Computed values

r2SCAN meta-GGA run on hexagonal MoRu3(0001) [P-6m2, #187] finished: surface energy σ = 2.44 J m⁻²
r2SCAN meta-GGA run on trigonal ScZr2N3 [P-3m1, #164] finished: ΔEf = -2.04 eV atom⁻¹
strained cells' stresses (r2SCAN) run on orthorhombic Ba3Sc(CO3)F7 [Cmcm, #63] finished: P-wave modulus M as provided to AMSET = 94 GPa
r2SCAN meta-GGA run on rhombohedral Na2Sn(BO3)2 [R-3, #148] finished: magnetization M = 0.00 μB/atom
strained cells' levels (r2SCAN, without spin-orbit coupling) run on orthorhombic RbCuO2 [Cmcm, #63] finished: CBM deformation potential E_def = 1.4 eV
r2SCAN meta-GGA run on monoclinic Ti3TaN [Pm, #6] finished: density = 7.63 g/cm^3, E_compound − E_competing phases = 79 meV per atom, cohesive energy = 6.14 eV atom⁻¹, electronic density of states at the Fermi level N(EF) = 0.58 per eV per atom
isotropic Eliashberg theory in r2SCAN run on NdNiRuGe2 [P4/nmm] finished: isotropic Eliashberg Tc = 0.7 K
r2SCAN meta-GGA run on KPt2 [Fd-3m] finished: V/N = 19.4 Å³/atom
r2SCAN+rVV10 run on monoclinic AgZn2GaSe4 [Cm, #8] finished: G = 21 GPa, Young's modulus = 57 GPa
r2SCAN meta-GGA run on hexagonal Rb3Se2S(11-20) [P-62m, #189] finished: surface energy σ = 0.22 J m⁻²
r2SCAN meta-GGA run on CaAs2O6 [P-31m] finished: lattice contribution to the thermal conductivity along a at 300 K (Boltzmann transport, r2SCAN functional) = 21.72 W/(m K), phonon thermal conductivity along b at 300 K from r²SCAN Boltzmann transport calculations = 21.72 W/(m K), c-axis phonon thermal conductivity κph at T = 300 K (Boltzmann transport equation, r²SCAN meta-GGA) = 7.75 W/(m K), phonon mean free path at which the normalized cumulative κL reaches 0.5 (BTE with r2SCAN, T = 300 K) = 35.3 nm, isotope-pure κph at T = 300 K, averaged over directions (BTE, r2SCAN) = 17.22 W/(m K), r2SCAN BTE 4ph share of heat-carrying phonon scattering at T = 300 K = 3.5 %
r2SCAN+U run on monoclinic Fe3CrV4O16 [P2/m, #10] (remark: without LO-TO splitting) finished: top zone-centre optical mode = 995 cm^-1
Boltzmann equation in r2SCAN, with Mg's mass set to 65.4 run on Mg2CdZnO4 [I-42m], temperature: 300, mass of: Mg, mass: 65.4 finished: directionally averaged κL at 300 K from the r2SCAN phonon BTE with one element's mass altered = 19.86 W/(m K), maximum directional κL at 300 K from the r2SCAN phonon Boltzmann transport equation with one element's mass modified = 21.57 W/(m K), lattice thermal conductivity along the least conductive direction at 300 K (BTE, r2SCAN, one element's atomic mass modified) = 16.43 W/(m K), lattice thermal conductivity anisotropy κ_max/κ_min at 300 K with one element's mass changed (BTE, r2SCAN) = 1.31, mean phonon thermal conductivity of the isotopically pure crystal at 300 K from the Boltzmann transport equation in r2SCAN, with the mass of one element altered = 21.52 W/(m K), mean phonon Γ/ω at 300 K (r2SCAN BTE, atomic mass of one species altered) = 0.70 %
the Bethe-Salpeter equation (on r2SCAN's bands) run on rhombohedral Bi6WO12 [R-3, #148] finished: S1 exciton binding energy (BSE) = 0.316 eV, splitting between the lowest singlet and the first non-dark singlet = 0.000 meV, energy of the first bright exciton relative to the lowest singlet exciton = 0.000 meV
r2SCAN+rVV10 run on rhombohedral NaInS2(10-17) [R-3m, #166] finished: surface energy σ = 0.56 J m⁻²
r2SCAN+rVV10 run on monoclinic Ba5YO6 [C2/m, #12] finished: ΔEf = -2.94 eV atom⁻¹